Relaxed structures from a DFT study of Al on Ta's site in a stack of amorphous Ta2O5 between TiN(001) electrodes with 5.2 more O per nm²

They can include metastable forms and reference structures, such as a clean host or a free molecule. Learned potentials proposed many of the starting structures, and made any amorphous part.

A periodic cell (AlN65O112Ta39Ti65), relaxed in HSE06:
282
Lattice="10.79 0 0 0 10.79 0 -1.1909 1.031 29.9205" pbc="T T T"
Ti 10.429 7.911 0.038
Ti 7.967 9.634 0.016
Ti 9.649 1.358 0.066
Ti 7.108 2.885 0.099
Ti 0.631 3.793 0.114
Ti 6.353 7.16 0.103
Ti 1.317 10.421 0.109
N 2.606 4.217 0.243
N 7.556 0.874 0.327
N 0.962 1.732 0.326
N 5.076 2.515 0.283
N 9.226 3.343 0.333
N 6.77 5.009 0.303
N 0.104 5.885 0.284
N 4.228 6.725 0.277
N 8.403 7.514 0.268
N 1.788 8.389 0.316
N 5.941 9.222 0.303
N 10.075 10.011 0.336
N 3.423 0.093 0.422
Ti 5.518 0.47 0.44
N 5.508 0.478 2.341
N 9.657 1.305 2.326
N 7.157 2.955 2.314
N 0.526 3.804 2.304
Ti 2.62 4.192 2.337
N 4.667 4.628 2.297
Ti 6.739 5.07 2.333
N 8.822 5.452 2.328
Ti 0.103 5.888 2.338
N 2.178 6.285 2.318
Ti 4.253 6.65 2.326
N 6.327 7.105 2.281
N 10.479 7.935 2.313
N 3.844 8.779 2.345
N 7.994 9.595 2.331
N 1.343 10.431 2.308
Ti 3.325 0.095 2.421
Ti 7.669 0.875 2.425
Ti 0.921 1.705 2.378
N 3.014 2.15 2.377
Ti 5.063 2.65 2.403
Ti 9.219 3.392 2.36
Ti 8.392 7.512 2.354
Ti 1.807 8.374 2.357
Ti 5.887 9.099 2.404
Ti 10.113 10.011 2.37
Ti 5.523 0.454 4.442
Ti 0.528 3.857 4.45
N 2.599 4.216 4.426
Ti 8.865 5.427 4.45
N 0.095 5.865 4.426
N 4.252 6.7 4.445
Ti 6.359 7.135 4.415
N 1.757 8.347 4.437
Ti 7.963 9.632 4.447
Ti 1.354 10.398 4.447
N 7.576 0.89 4.489
Ti 9.614 1.332 4.453
N 0.934 1.722 4.457
Ti 3.039 2.134 4.509
N 5.084 2.55 4.467
Ti 7.133 2.937 4.452
N 9.23 3.38 4.458
Ti 4.646 4.624 4.452
N 6.742 5.031 4.466
Ti 2.125 6.283 4.465
N 8.4 7.522 4.455
Ti 10.449 7.876 4.459
Ti 3.863 8.772 4.469
N 5.921 9.178 4.467
N 10.05 10.014 4.461
N 3.426 10.836 4.471
Ti 0.862 1.65 6.521
Ti 5.154 2.595 6.55
Ti 2.614 4.191 6.516
Ti 0.053 5.869 6.502
Ti 4.319 6.631 6.528
Ti 1.767 8.398 6.5
Ti 10.076 10.037 6.543
Ti 3.384 10.863 6.529
N 5.506 0.468 6.562
Ti 7.622 0.861 6.568
N 9.63 1.303 6.612
N 3.007 2.129 6.623
N 7.165 2.967 6.617
Ti 9.18 3.379 6.565
N 0.507 3.793 6.553
N 4.677 4.607 6.603
Ti 6.74 5.075 6.602
N 8.806 5.459 6.571
N 2.176 6.267 6.578
N 6.322 7.107 6.583
Ti 8.338 7.513 6.57
N 10.464 7.94 6.578
N 3.833 8.758 6.573
Ti 5.906 9.152 6.554
N 7.979 9.595 6.588
N 1.34 10.42 6.589
N 2.583 4.181 8.537
N 1.741 8.323 8.544
N 0.963 1.69 8.566
Ti 2.985 2.1 8.609
N 5.097 2.515 8.617
N 9.227 3.398 8.579
N 0.084 5.872 8.577
N 4.238 6.674 8.611
N 8.378 7.527 8.608
N 5.895 9.178 8.561
N 10.051 10.035 8.627
N 3.414 10.859 8.573
N 7.586 0.885 8.674
Ti 0.514 3.826 8.741
N 6.735 5.052 8.683
Ti 2.164 6.266 8.749
Ti -0.283 7.941 8.72
Ti 3.808 8.709 8.714
Ti 5.487 0.461 8.937
Ti 7.215 2.993 8.918
Ti 1.333 10.417 8.896
Ti 9.683 1.293 8.958
Ti 4.609 4.542 8.98
Ti 6.262 7.124 9.046
Ti 7.971 9.595 8.971
Ti 8.835 5.53 9.089
O 0.514 3.678 10.475
O -0.318 7.973 10.537
O 3.623 8.855 10.487
O 2.174 6.081 10.613
O 1.597 10.413 10.631
O 5.201 11.026 10.65
O 9.982 1.444 10.704
O 7.466 3.166 10.682
O 4.313 4.186 10.653
O 6.157 7.414 10.736
O 7.702 9.499 10.707
O 8.979 5.81 10.804
O 3.142 1.69 11.128
Ta 3.405 10.472 11.42
Ta 0.159 2.542 12.005
Ta 9.844 7.221 12.089
Ta 6.652 8.78 12.241
Ta 3.861 3.093 12.308
O 5.69 2.77 12.448
Ta 2.125 5.666 12.389
O 9.5 3.441 12.646
Ta 7.464 3.474 12.572
O 1.798 3.614 12.553
O 4.723 9.495 12.643
O 0.267 5.955 12.816
O 8.136 7.692 12.762
O 0.705 1.048 13.048
O -0.089 8.648 13.021
O 3.802 4.869 13.119
O 2.763 7.253 13.055
O 6.907 5.106 13.245
O 2.518 10.004 13.165
O 7.102 10.233 13.283
O 5.571 7.529 13.562
O 3.739 1.994 13.943
O 7.742 2.187 13.91
Ta 0.631 10.107 13.973
Ta 3.764 8.538 14.122
O 9.532 10.66 14.123
Ta 5.816 5.908 14.739
Ta 7.935 0.513 14.761
O 1.703 8.518 15.046
O 5.589 3.98 15.181
O 4.221 6.923 15.417
Ta 4.583 2.43 15.543
O 7.334 6.601 15.505
O 4.296 9.715 15.502
O 6.023 1.029 15.583
O 7.323 9.738 15.848
O 0.636 10.648 15.795
O 9.824 8.071 15.963
O 3.135 3.451 16.186
O 8.896 1.15 16.409
O 1.064 5.845 16.468
Ta 8.066 8.175 16.616
O 0.66 2.781 16.689
Ta 0.889 7.649 16.652
Ta 5.412 10.327 17.014
O 5.649 5.636 17.103
Ta 0.335 1.069 17.209
O 4.298 1.351 17.198
O 5.839 8.405 17.2
O 7.764 3.367 17.47
Ta 1.922 4.215 17.473
O 2.601 8.022 17.473
Ta 4.237 7.049 17.58
Ta 7.232 5.106 17.935
O 8.399 6.562 17.907
O 3.214 5.495 17.992
O 6.77 11.232 18.126
Ta 8.171 1.639 18.248
O 8.521 9.024 18.192
O 1.798 11.407 18.175
O 0.106 7.848 18.437
O 4.161 10.101 18.557
O 9.92 1.059 18.7
Al 3.389 1.242 18.769
O 2.599 2.96 18.849
O 0.55 4.36 18.844
O 4.633 7.551 19.266
Ta 9.325 7.864 19.587
O 6.871 5.057 19.661
O 8.103 2.422 19.983
O 4.545 1.3 20.185
Ta 3.506 8.958 20.191
O 7.341 7.964 20.318
Ta 1.212 3.481 20.397
O 9.115 6.281 20.532
O 1.667 1.716 20.914
O 2.227 10.109 20.934
O 2.834 7.382 20.985
O 9.506 9.06 21.029
O 7.068 10.654 20.965
O 2.373 4.701 21.076
O -0.502 3.445 21.253
Ta 7.197 6.303 21.343
O 5.333 5.946 21.439
O 4.692 9.43 21.49
Ta 5.529 0.862 21.693
Ta 8.47 3.044 21.777
Ta 7.821 9.301 22.002
O 6.633 2.268 22.103
Ta 3.539 5.93 22.099
O 7.903 4.725 22.273
Ta 2.054 11.413 22.462
O 7.316 7.57 22.777
O 4.035 1.321 22.892
O 3.997 4.327 23.147
O 9.089 2.104 23.301
O 1.859 6.006 23.269
O 4.213 7.322 23.32
O 6.092 10.155 23.251
O 0.433 11.002 23.259
O 1.874 2.376 23.398
O 8.753 10.131 23.393
O 2.937 9.936 23.57
Ta 4.552 9.103 23.688
Ta 3.386 2.964 24.303
Ta 9.687 11.473 24.402
Ta 1.473 5.895 25.012
O 0.517 7.618 25.097
O 5.214 3.019 25.299
O 2.512 4.273 25.352
O -0.185 5.068 25.517
O 4.816 8.699 25.549
O 0.25 1.41 25.66
O 3.024 1.492 25.736
O 8.335 1.209 25.816
O 7.896 4.294 25.905
O 9.581 9.994 25.911
O 5.516 5.885 26.02
O 2.74 6.917 26.041
Ta 6.111 4.146 26.383
O 1.332 9.865 26.369
O 9.234 7.216 26.451
Ta -0.041 8.584 26.56
Ta 9.205 5.436 26.738
Ta 4.421 7.245 26.703
Ta 1.668 0.927 26.814
Ta 8.789 11.187 27.432
O 1.874 2.526 28.111
O 7.67 6.023 28.119
O 0.8 7.631 28.101
O 5.865 3.729 28.163
O -0.641 4.829 28.231
O 3.715 5.871 28.155
O 5.034 8.169 28.223
O 9.352 9.242 28.201
O 2.711 10.547 28.244
O 7.078 10.71 28.161
O -0.091 11.452 28.197
O 8.546 2.178 28.251
Ti 1.864 3.042 29.765
Ti 3.489 5.675 29.835
Ti 7.607 6.369 29.802
Ti 1.003 7.418 29.842
Ti 2.69 9.94 29.843

A periodic cell (N65O112Ta40Ti65), relaxed in HSE06:
282
Lattice="10.79 0 0 0 10.79 0 -1.1909 1.031 29.9205" pbc="T T T"
Ti 7.997 9.652 0.029
Ti 9.679 1.374 0.067
Ti 7.142 2.9 0.128
Ti 0.66 3.813 0.122
Ti 6.39 7.174 0.109
Ti 10.465 7.91 0.059
Ti 1.358 10.427 0.14
N 2.644 4.226 0.236
N 7.593 0.885 0.319
N 0.998 1.743 0.316
N 5.102 2.533 0.281
N 9.258 3.354 0.328
N 6.804 5.024 0.304
N 0.128 5.895 0.274
N 4.262 6.739 0.273
N 8.435 7.522 0.263
N 1.827 8.403 0.305
N 5.975 9.231 0.297
N 10.108 10.028 0.313
N 3.456 0.105 0.413
Ti 5.55 0.482 0.428
N 5.539 0.492 2.332
N 9.692 1.317 2.316
N 7.189 2.969 2.304
N 0.56 3.818 2.291
Ti 2.644 4.203 2.332
N 4.7 4.642 2.286
Ti 6.785 5.086 2.325
N 8.856 5.463 2.311
Ti 0.123 5.899 2.333
N 2.213 6.298 2.305
Ti 4.295 6.668 2.319
N 6.36 7.117 2.273
Ti 8.419 7.521 2.343
N 10.513 7.95 2.293
N 3.878 8.79 2.323
N 8.029 9.61 2.318
N 1.374 10.444 2.29
Ti 3.364 0.109 2.408
Ti 7.694 0.89 2.413
Ti 0.964 1.719 2.362
N 3.046 2.164 2.363
Ti 5.083 2.657 2.39
Ti 9.264 3.407 2.353
Ti 1.847 8.387 2.35
Ti 5.923 9.116 2.393
Ti 10.144 10.025 2.355
Ti 5.567 0.471 4.426
Ti 9.641 1.345 4.441
N 0.968 1.738 4.442
Ti 7.166 2.946 4.444
N 9.264 3.395 4.446
Ti 0.567 3.87 4.435
N 2.635 4.23 4.413
Ti 4.678 4.643 4.439
Ti 8.896 5.442 4.436
N 0.13 5.879 4.413
Ti 2.164 6.297 4.448
N 4.286 6.715 4.432
Ti 6.389 7.149 4.405
N 8.436 7.536 4.44
Ti 10.491 7.891 4.441
N 1.79 8.362 4.423
Ti 8.004 9.652 4.441
N 10.084 10.03 4.444
Ti 1.378 10.414 4.421
N 7.611 0.905 4.471
Ti 3.075 2.153 4.501
N 5.117 2.564 4.451
N 6.776 5.046 4.455
Ti 3.891 8.78 4.455
N 5.956 9.194 4.452
N 3.461 10.85 4.457
N 5.541 0.485 6.549
Ti 7.648 0.886 6.534
Ti 0.907 1.67 6.509
Ti 5.177 2.605 6.53
N 0.545 3.809 6.543
Ti 2.643 4.207 6.499
Ti 0.087 5.882 6.487
Ti 4.354 6.647 6.512
Ti 1.814 8.414 6.483
Ti 5.926 9.172 6.532
Ti 10.121 10.054 6.521
Ti 3.414 10.878 6.516
N 9.667 1.321 6.598
N 3.044 2.148 6.599
N 7.2 2.981 6.609
Ti 9.225 3.404 6.552
N 4.711 4.624 6.593
Ti 6.783 5.084 6.582
N 8.842 5.473 6.562
N 2.214 6.284 6.57
N 6.354 7.12 6.577
Ti 8.37 7.517 6.551
N 10.5 7.956 6.552
N 3.868 8.77 6.558
N 8.018 9.614 6.584
N 1.374 10.436 6.569
N 1.002 1.708 8.543
N 2.624 4.205 8.53
N 1.777 8.348 8.522
N 5.927 9.191 8.534
Ti 3.037 2.128 8.565
N 5.13 2.537 8.601
N 9.268 3.422 8.565
N 0.124 5.883 8.558
N 4.281 6.684 8.594
N 8.408 7.536 8.575
N 10.088 10.054 8.596
N 3.437 10.872 8.557
N 7.621 0.901 8.651
Ti 0.56 3.852 8.706
N 6.767 5.071 8.663
Ti 2.205 6.279 8.733
Ti -0.238 7.945 8.666
Ti 3.836 8.725 8.682
Ti 5.53 0.467 8.9
Ti 9.698 1.325 8.905
Ti 7.225 2.978 8.861
Ti 4.644 4.57 8.939
Ti 8.021 9.634 8.86
Ti 1.359 10.441 8.866
Ti 8.866 5.53 9.042
Ti 6.303 7.143 8.961
O 0.597 3.727 10.469
O -0.263 7.953 10.484
O 3.651 8.854 10.476
O 1.628 10.437 10.612
O 5.217 11.039 10.617
O 10.006 1.5 10.675
O 7.488 3.109 10.67
O 4.346 4.197 10.661
O 2.257 6.145 10.665
O 6.186 7.44 10.691
O 7.769 9.536 10.666
O 9.006 5.818 10.772
O 3.18 1.709 11.164
Ta 3.429 10.475 11.381
Ta 0.193 2.574 11.936
Ta 9.868 7.222 12.019
Ta 6.732 8.773 12.071
Ta 3.915 3.129 12.252
Ta 2.172 5.701 12.416
O 5.709 2.716 12.471
Ta 7.518 3.377 12.53
O 9.527 3.422 12.648
O 1.893 3.697 12.572
O 4.821 9.532 12.582
O 8.142 7.692 12.711
O 0.306 5.994 12.786
O 0.724 1.058 12.94
O -0.133 8.737 12.881
O 3.955 4.973 13.145
O 6.955 5.028 13.174
O 2.569 9.942 13.155
O 2.69 7.288 13.265
O 7.108 10.24 13.261
O 5.56 7.497 13.427
O 7.751 2.118 13.934
Ta 0.608 10.143 13.902
O 3.742 2.038 13.963
Ta 3.923 8.539 14
O 9.507 10.6 14.236
Ta 5.693 5.785 14.479
Ta 7.838 11.197 14.717
O 1.183 8.64 15.137
O 5.435 3.998 15.282
O 4.262 6.874 15.388
O 4.212 9.666 15.485
Ta 4.445 2.416 15.603
O 7.025 6.472 15.568
O 0.756 11.075 15.598
O 5.904 1.03 15.663
O 7.163 9.7 15.877
O 9.538 7.905 16.002
O 2.901 3.364 16.157
O 0.867 5.769 16.32
O 8.846 1.056 16.495
Ta 0.658 7.595 16.616
Ta 7.799 8.055 16.65
O 0.325 2.882 16.788
Ta 5.296 10.334 17.011
Ta 0.024 1.124 17.076
O 5.679 8.37 17.226
O 4.094 1.266 17.292
Ta 1.707 4.274 17.335
O 2.46 7.898 17.303
O 5.48 5.511 17.537
Ta 4.12 6.989 17.466
O 7.62 3.233 17.589
O 3.018 5.466 17.878
O 8.228 6.475 17.972
Ta 7.112 4.981 18.124
O 8.324 8.936 18.204
O 6.632 11.133 18.194
O 1.481 11.272 18.171
Ta 8.048 1.537 18.389
O -0.029 7.841 18.416
O 4.027 10.044 18.601
O 9.799 0.978 18.756
O 2.423 2.917 18.775
O 0.54 4.526 18.892
Ta 3.024 1.006 19.127
O 4.455 7.467 19.224
Ta 9.207 7.836 19.573
O 6.952 4.894 19.892
O 8.052 2.336 20.107
O 4.619 1.292 20.321
Ta 3.589 8.77 20.304
Ta 1.225 3.59 20.358
O 7.271 7.916 20.392
O 9.096 6.275 20.576
O 2.487 10.36 20.627
O 1.874 1.773 20.775
O 2.455 4.737 21.03
O 9.465 9.046 21.005
O 7.066 10.654 21.061
O -0.449 3.414 21.249
O 2.712 7.423 21.178
Ta 7.217 6.277 21.444
O 5.332 5.985 21.506
O 4.787 9.218 21.579
Ta 8.518 3.065 21.848
Ta 5.623 0.89 21.884
Ta 7.858 9.279 22.062
Ta 3.56 5.876 22.224
O 6.674 2.311 22.28
O 7.987 4.738 22.413
Ta 2.089 11.465 22.467
O 7.378 7.566 22.867
O 4.067 1.319 22.991
O 0.446 11.039 23.116
O 4.007 4.315 23.207
O 9.152 2.124 23.328
O 1.902 2.382 23.328
O 1.828 5.922 23.286
O 4.196 7.285 23.433
O 2.882 9.909 23.429
O 8.783 10.134 23.409
O 6.042 10.194 23.35
Ta 4.505 9.091 23.736
Ta 3.376 2.935 24.415
Ta 9.72 11.486 24.472
Ta 1.417 5.893 25.035
O 0.513 7.612 25.093
O 5.189 3.055 25.331
O 2.457 4.217 25.382
O -0.219 5.053 25.52
O 0.333 1.365 25.601
O 4.686 8.751 25.589
O 3.044 1.455 25.735
O 8.4 1.236 25.815
O 7.891 4.286 25.919
O 9.6 10.001 25.918
O 5.537 5.936 26.026
O 2.721 6.851 26.054
Ta 6.113 4.189 26.41
O 9.242 7.221 26.45
O 1.347 9.838 26.368
Ta -0.04 8.569 26.594
Ta 9.182 5.443 26.775
Ta 4.391 7.23 26.752
Ta 1.704 11.668 26.876
Ta 8.828 11.185 27.476
O 1.92 2.513 28.096
O 7.675 6.016 28.111
O 0.817 7.628 28.095
O 8.576 2.185 28.242
O 5.879 3.746 28.168
O -0.616 4.841 28.224
O 3.742 5.887 28.163
O 5.065 8.179 28.218
O 9.396 9.255 28.197
O 2.746 10.545 28.238
O 7.112 10.714 28.156
O -0.041 11.469 28.172
Ti 1.895 3.052 29.76
Ti 7.639 6.378 29.814
Ti 3.506 5.682 29.867
Ti 1.031 7.427 29.859
Ti 2.719 9.937 29.868
